{"formula": "trinickel nitride (Ni₃N)", "sg": "P6₃22", "xc": "PET-OMat-S (machine-learned potential)", "volume [Å³ per atom]": 9.8}